Relaxed structures from a DFT study of Mg on Ga's site next to Si on Ga's site in GaN (P63mc)

They can include metastable forms and reference structures, such as a clean host or a free molecule. Learned potentials proposed many of the starting structures, and made any amorphous part.

A periodic cell (Ga76MgN78Si), relaxed in HSE06:
156
Lattice="11.1469 -2.7582 5.178 -1.5924 -8.2745 10.356 6.3697 -5.5163 -10.356" pbc="T T T"
N 7.957 -6.435 -8.406
Ga 6.371 -7.365 -7.76
N 6.375 -7.36 -5.812
N 9.563 -7.351 -5.82
N 12.767 -7.355 -5.813
N 4.787 -4.591 -5.845
Ga 6.367 -9.197 -5.156
Ga 4.782 -6.433 -5.186
Ga 7.966 -6.431 -5.188
Ga 11.157 -6.436 -5.179
N 6.358 -9.2 -3.197
N 9.559 -9.19 -3.236
N 12.742 -9.195 -3.225
N 15.927 -9.199 -3.224
N 4.771 -6.427 -3.241
N 7.967 -6.431 -3.242
N 11.151 -6.436 -3.227
N 3.184 -3.673 -3.231
N 6.369 -3.681 -3.225
Ga 4.769 -10.142 -2.578
Ga 7.975 -10.116 -2.575
Ga 11.144 -10.111 -2.585
Ga 14.328 -10.117 -2.585
Ga 9.552 -7.355 -2.591
Ga 12.737 -7.358 -2.588
Ga 15.921 -7.358 -2.615
Ga 6.368 -7.338 -2.577
Ga 4.774 -4.596 -2.586
Ga 7.962 -4.6 -2.584
N 8.035 -10.152 -0.666
N 6.361 -7.278 -0.665
N 6.223 -12.796 -0.589
N 4.694 -10.321 -0.614
N 11.167 -10.113 -0.635
N 14.339 -10.115 -0.636
N 3.202 -7.386 -0.635
N 9.555 -7.353 -0.639
N 12.744 -7.355 -0.637
N 4.758 -4.573 -0.636
N 7.97 -4.582 -0.632
N 11.147 -4.594 -0.631
N 3.161 -1.81 -0.636
Si 4.753 -11.953 -0.014
Ga 11.133 -11.951 -0.008
Ga 14.33 -11.955 0.003
Ga 7.956 -11.922 -0.001
Mg 6.367 -9.206 -0.018
Ga 9.554 -9.204 -0.009
Ga 12.747 -9.196 0.002
Ga 4.791 -6.427 -0.006
Ga 7.946 -6.437 -0.009
Ga 11.143 -6.439 -0.003
Ga 14.335 -6.435 -0.008
Ga 3.173 -3.664 0.001
Ga 6.368 -3.68 -0.004
Ga 1.566 -0.91 0.006
N 4.768 -11.958 1.782
N 7.958 -11.953 1.949
N 11.142 -11.955 1.948
N 9.558 -14.713 1.955
N 14.335 -11.961 1.962
N 3.18 -9.2 1.951
N 6.368 -9.195 2.023
N 9.558 -9.196 1.953
N 12.745 -9.199 1.956
N 1.595 -6.438 1.951
N 4.775 -6.432 1.954
N 7.963 -6.432 1.954
N 11.149 -6.437 1.952
N 3.179 -3.674 1.954
N 6.369 -3.678 1.952
N 9.556 -3.669 1.968
Ga 6.371 -12.868 2.558
Ga 9.551 -12.871 2.585
Ga 12.734 -12.869 2.587
Ga 4.79 -10.098 2.566
Ga 7.952 -10.1 2.59
Ga 11.145 -10.112 2.586
Ga 14.341 -10.116 2.588
Ga 3.19 -7.355 2.585
Ga 6.369 -7.366 2.588
Ga 9.55 -7.358 2.582
Ga 12.742 -7.359 2.585
Ga 1.592 -4.601 2.593
Ga 4.776 -4.599 2.586
Ga 7.96 -4.6 2.585
Ga 11.146 -4.604 2.587
Ga 3.187 -1.838 2.588
Ga 6.373 -1.843 2.588
N 6.356 -12.864 4.508
N 9.55 -12.875 4.538
N 12.722 -12.874 4.539
N 1.588 -10.111 4.544
N 4.768 -10.13 4.526
N 11.151 -10.115 4.542
N 3.186 -7.356 4.542
N 9.554 -7.355 4.541
N 12.743 -7.363 4.54
N 1.59 -4.598 4.548
N 4.781 -4.592 4.54
N 7.976 -4.579 4.544
N 11.147 -4.605 4.541
N 14.45 -15.586 4.594
N 7.971 -10.117 4.551
N 6.371 -7.341 4.553
Ga 12.751 -14.696 5.182
Ga 4.776 -11.952 5.182
Ga 7.956 -11.953 5.17
Ga 11.136 -11.951 5.177
Ga 14.327 -11.988 5.18
Ga 3.187 -9.197 5.173
Ga 6.368 -9.194 5.155
Ga 9.557 -9.195 5.178
Ga 12.753 -9.208 5.174
Ga 1.591 -6.44 5.18
Ga 4.777 -6.432 5.181
Ga 7.964 -6.432 5.178
Ga 11.149 -6.45 5.176
Ga 3.186 -3.675 5.175
Ga 6.372 -3.679 5.18
Ga 9.571 -3.689 5.188
N 12.741 -14.71 7.127
N 7.959 -11.956 7.124
N 11.143 -11.954 7.13
N 3.184 -9.197 7.128
N 6.364 -9.195 7.12
N 9.555 -9.194 7.133
N 1.578 -6.447 7.136
N 4.769 -6.435 7.137
N 7.961 -6.436 7.133
N 11.148 -6.439 7.129
Ga 9.55 -12.871 7.768
Ga 12.735 -12.868 7.77
Ga 1.592 -10.11 7.764
Ga 4.778 -10.114 7.765
Ga 7.956 -10.115 7.755
Ga 11.148 -10.114 7.762
Ga 3.177 -7.358 7.768
Ga 6.365 -7.358 7.763
Ga 9.554 -7.355 7.768
Ga -0.021 -7.342 7.761
N 4.775 -10.112 9.722
N 7.96 -10.111 9.713
N 11.148 -10.115 9.715
N 3.16 -7.371 9.722
N 6.364 -7.357 9.723
N 9.555 -7.352 9.72
Ga 9.553 -9.194 10.334
Ga 7.962 -11.946 10.358
Ga 11.144 -11.949 10.36
Ga 3.182 -9.198 10.358
Ga 6.37 -9.196 10.357
N 11.142 -11.942 12.324
N 6.38 -9.2 12.323
N 9.55 -9.201 12.282
Ga 7.979 -10.107 12.941

A periodic cell (Ga76MgN78Si), relaxed in DD-r2SCAN (18.4% exact exchange):
156
Lattice="11.0986 -2.7462 5.1569 -1.5855 -8.2385 10.3138 6.342 -5.4924 -10.3138" pbc="T T T"
N 7.922 -6.405 -8.372
Ga 6.343 -7.332 -7.728
N 6.347 -7.327 -5.788
N 9.521 -7.318 -5.796
N 12.711 -7.323 -5.789
N 4.766 -4.57 -5.82
Ga 9.514 -9.15 -5.159
Ga 4.761 -6.404 -5.164
Ga 7.931 -6.402 -5.166
Ga 11.108 -6.407 -5.157
Ga 6.339 -9.156 -5.135
N 6.33 -9.159 -3.184
N 12.686 -9.154 -3.212
N 15.858 -9.157 -3.21
N 9.517 -9.149 -3.223
N 4.75 -6.398 -3.228
N 7.932 -6.402 -3.228
N 11.102 -6.407 -3.213
N 3.17 -3.656 -3.218
N 6.341 -3.664 -3.212
Ga 4.748 -10.096 -2.567
Ga 7.94 -10.071 -2.564
Ga 11.095 -10.066 -2.574
Ga 14.266 -10.072 -2.574
Ga 6.34 -7.305 -2.566
Ga 9.51 -7.322 -2.58
Ga 12.682 -7.325 -2.577
Ga 15.851 -7.326 -2.602
Ga 4.753 -4.575 -2.574
Ga 7.927 -4.58 -2.572
N 8.001 -10.108 -0.663
N 6.332 -7.244 -0.662
N 6.197 -12.74 -0.586
N 4.672 -10.274 -0.612
N 11.118 -10.069 -0.632
N 14.277 -10.07 -0.633
N 3.187 -7.353 -0.632
N 9.514 -7.32 -0.636
N 12.688 -7.322 -0.634
N 4.737 -4.552 -0.632
N 7.936 -4.561 -0.629
N 11.098 -4.573 -0.628
N 3.147 -1.802 -0.633
Si 4.732 -11.9 -0.013
Ga 7.921 -11.87 0
Ga 11.084 -11.899 -0.007
Ga 14.267 -11.902 0.004
Mg 6.338 -9.164 -0.018
Ga 9.512 -9.163 -0.008
Ga 12.691 -9.156 0.003
Ga 4.769 -6.398 -0.005
Ga 7.911 -6.408 -0.008
Ga 11.094 -6.411 -0.002
Ga 14.272 -6.406 -0.006
Ga 6.34 -3.664 -0.003
Ga 3.159 -3.647 0.002
Ga 1.56 -0.906 0.006
N 4.747 -11.905 1.777
N 9.516 -14.649 1.947
N 7.923 -11.901 1.941
N 11.093 -11.902 1.941
N 3.165 -9.159 1.944
N 9.516 -9.155 1.945
N 12.689 -9.158 1.948
N 1.587 -6.409 1.943
N 4.753 -6.402 1.946
N 7.928 -6.403 1.947
N 11.1 -6.408 1.945
N 3.165 -3.657 1.947
N 6.341 -3.661 1.945
N 14.273 -11.908 1.954
N 6.34 -9.154 2.016
N 9.514 -3.652 1.96
Ga 6.342 -12.811 2.549
Ga 9.509 -12.814 2.576
Ga 12.678 -12.812 2.577
Ga 4.768 -10.053 2.557
Ga 7.917 -10.056 2.58
Ga 11.096 -10.068 2.576
Ga 14.278 -10.071 2.578
Ga 3.176 -7.322 2.576
Ga 6.341 -7.333 2.578
Ga 9.508 -7.326 2.573
Ga 12.686 -7.326 2.575
Ga 1.584 -4.58 2.583
Ga 4.754 -4.578 2.576
Ga 7.925 -4.579 2.576
Ga 11.097 -4.583 2.577
Ga 3.173 -1.829 2.578
Ga 6.344 -1.834 2.578
N 6.328 -12.807 4.491
N 9.507 -12.818 4.52
N 12.666 -12.817 4.521
N 1.581 -10.066 4.526
N 4.747 -10.085 4.509
N 7.936 -10.073 4.533
N 11.102 -10.07 4.524
N 3.171 -7.323 4.524
N 6.342 -7.308 4.535
N 9.512 -7.322 4.523
N 12.687 -7.33 4.522
N 1.583 -4.577 4.53
N 4.759 -4.571 4.522
N 7.94 -4.558 4.525
N 11.098 -4.584 4.523
N 14.386 -15.518 4.575
Ga 7.921 -11.9 5.15
Ga 6.34 -9.153 5.135
Ga 12.694 -14.632 5.162
Ga 4.755 -11.899 5.163
Ga 11.087 -11.898 5.157
Ga 14.264 -11.933 5.159
Ga 3.172 -9.156 5.153
Ga 9.515 -9.154 5.158
Ga 12.697 -9.167 5.154
Ga 1.584 -6.411 5.16
Ga 4.755 -6.404 5.161
Ga 7.929 -6.403 5.158
Ga 11.1 -6.421 5.156
Ga 6.344 -3.662 5.16
Ga 9.528 -3.673 5.167
N 12.686 -14.645 7.099
N 7.924 -11.904 7.096
N 11.094 -11.901 7.102
N 3.17 -9.156 7.099
N 6.336 -9.154 7.091
N 9.513 -9.153 7.105
N 1.571 -6.418 7.107
N 4.748 -6.406 7.108
N 7.926 -6.407 7.104
N 11.099 -6.41 7.101
Ga 9.508 -12.815 7.738
Ga 12.679 -12.811 7.74
Ga 1.584 -10.065 7.733
Ga 4.757 -10.069 7.735
Ga 7.921 -10.07 7.725
Ga 11.099 -10.069 7.732
Ga -0.02 -7.31 7.73
Ga 3.163 -7.325 7.738
Ga 6.337 -7.325 7.733
Ga 9.512 -7.322 7.737
N 4.754 -10.067 9.683
N 7.925 -10.066 9.674
N 11.099 -10.07 9.676
N 3.146 -7.338 9.683
N 6.336 -7.325 9.684
N 9.513 -7.319 9.681
Ga 7.927 -11.893 10.317
Ga 11.096 -11.896 10.318
Ga 3.168 -9.157 10.317
Ga 6.342 -9.155 10.316
Ga 9.511 -9.153 10.293
N 9.508 -9.16 12.233
N 11.093 -11.889 12.274
N 6.352 -9.159 12.273
Ga 7.943 -10.063 12.889

A periodic cell (Ga76MgN78Si), relaxed in r2SCAN:
156
Lattice="11.1433 -2.7573 5.1844 -1.5919 -8.2718 10.3687 6.3676 -5.5145 -10.3687" pbc="T T T"
N 7.954 -6.431 -8.417
Ga 6.369 -7.362 -7.768
N 4.785 -4.589 -5.852
N 6.373 -7.357 -5.819
N 12.762 -7.352 -5.821
N 9.559 -7.347 -5.827
Ga 6.365 -9.193 -5.161
Ga 9.553 -9.187 -5.185
Ga 4.78 -6.43 -5.191
Ga 7.963 -6.428 -5.192
Ga 11.153 -6.433 -5.183
N 6.356 -9.196 -3.201
N 9.555 -9.186 -3.241
N 12.737 -9.191 -3.229
N 15.922 -9.195 -3.228
N 4.769 -6.424 -3.246
N 7.964 -6.428 -3.246
N 11.147 -6.433 -3.231
N 3.182 -3.671 -3.236
N 6.366 -3.679 -3.23
Ga 4.767 -10.137 -2.579
Ga 7.973 -10.112 -2.576
Ga 11.14 -10.107 -2.586
Ga 14.323 -10.113 -2.586
Ga 9.548 -7.352 -2.593
Ga 12.733 -7.355 -2.589
Ga 15.915 -7.355 -2.615
Ga 6.366 -7.333 -2.579
Ga 4.772 -4.593 -2.587
Ga 7.959 -4.598 -2.585
N 8.031 -10.148 -0.667
N 6.358 -7.275 -0.666
N 6.221 -12.791 -0.59
N 4.693 -10.315 -0.615
N 11.163 -10.109 -0.637
N 14.334 -10.111 -0.637
N 3.201 -7.382 -0.637
N 9.551 -7.35 -0.64
N 12.739 -7.352 -0.638
N 4.756 -4.57 -0.637
N 7.968 -4.58 -0.634
N 11.143 -4.592 -0.632
N 3.16 -1.809 -0.637
Si 4.751 -11.947 -0.013
Ga 7.953 -11.918 0.001
Ga 11.129 -11.947 -0.006
Ga 14.325 -11.95 0.005
Mg 6.363 -9.201 -0.018
Ga 9.55 -9.201 -0.007
Ga 12.742 -9.193 0.004
Ga 4.789 -6.423 -0.004
Ga 7.942 -6.434 -0.007
Ga 11.139 -6.437 -0.001
Ga 14.33 -6.432 -0.006
Ga 3.171 -3.662 0.003
Ga 6.365 -3.678 -0.002
Ga 1.566 -0.909 0.007
N 4.766 -11.953 1.784
N 9.554 -14.708 1.957
N 14.33 -11.956 1.964
N 7.955 -11.948 1.951
N 11.138 -11.95 1.95
N 3.179 -9.196 1.953
N 6.366 -9.191 2.023
N 9.554 -9.192 1.954
N 12.74 -9.195 1.958
N 1.594 -6.435 1.953
N 4.773 -6.429 1.955
N 7.959 -6.43 1.956
N 11.144 -6.435 1.954
N 3.178 -3.672 1.956
N 6.366 -3.676 1.954
N 9.552 -3.667 1.969
Ga 6.368 -12.863 2.563
Ga 9.547 -12.866 2.59
Ga 12.729 -12.863 2.592
Ga 4.788 -10.093 2.572
Ga 7.948 -10.096 2.594
Ga 11.141 -10.108 2.591
Ga 14.335 -10.112 2.593
Ga 3.189 -7.351 2.59
Ga 6.366 -7.364 2.593
Ga 9.546 -7.355 2.587
Ga 12.737 -7.355 2.59
Ga 1.591 -4.598 2.598
Ga 4.774 -4.596 2.591
Ga 7.957 -4.598 2.59
Ga 11.141 -4.602 2.592
Ga 3.186 -1.836 2.593
Ga 6.37 -1.842 2.593
N 6.353 -12.859 4.514
N 9.546 -12.869 4.543
N 12.718 -12.869 4.545
N 1.587 -10.107 4.548
N 4.767 -10.125 4.532
N 11.147 -10.11 4.547
N 3.184 -7.353 4.547
N 9.55 -7.351 4.546
N 12.738 -7.36 4.545
N 4.778 -4.59 4.546
N 7.972 -4.577 4.548
N 11.143 -4.603 4.546
N 14.444 -15.58 4.599
N 7.968 -10.113 4.556
N 6.368 -7.338 4.559
N 1.589 -4.595 4.554
Ga 12.745 -14.691 5.19
Ga 14.322 -11.982 5.188
Ga 4.774 -11.947 5.19
Ga 7.953 -11.948 5.178
Ga 11.132 -11.946 5.185
Ga 3.185 -9.193 5.181
Ga 6.366 -9.19 5.164
Ga 9.553 -9.191 5.186
Ga 12.748 -9.204 5.182
Ga 1.59 -6.437 5.188
Ga 4.775 -6.429 5.189
Ga 7.961 -6.429 5.187
Ga 11.145 -6.447 5.185
Ga 6.369 -3.677 5.189
Ga 9.567 -3.688 5.195
N 12.737 -14.704 7.136
N 7.955 -11.952 7.133
N 11.139 -11.949 7.138
N 3.183 -9.193 7.136
N 6.362 -9.191 7.128
N 9.551 -9.19 7.142
N 1.578 -6.444 7.144
N 4.767 -6.432 7.145
N 7.958 -6.433 7.142
N 11.143 -6.436 7.138
Ga 9.547 -12.866 7.78
Ga 12.73 -12.862 7.781
Ga 1.591 -10.106 7.775
Ga 4.776 -10.11 7.777
Ga 7.954 -10.111 7.767
Ga 11.144 -10.11 7.774
Ga 3.176 -7.355 7.78
Ga 6.362 -7.355 7.775
Ga 9.55 -7.351 7.779
Ga -0.021 -7.339 7.773
N 4.774 -10.108 9.733
N 7.957 -10.106 9.724
N 11.144 -10.11 9.727
N 3.159 -7.368 9.733
N 6.361 -7.354 9.734
N 9.552 -7.348 9.732
Ga 9.55 -9.19 10.349
Ga 7.959 -11.941 10.373
Ga 11.14 -11.944 10.374
Ga 3.181 -9.194 10.372
Ga 6.367 -9.192 10.372
N 11.138 -11.937 12.338
N 6.377 -9.196 12.338
N 9.547 -9.197 12.297
Ga 7.975 -10.104 12.959
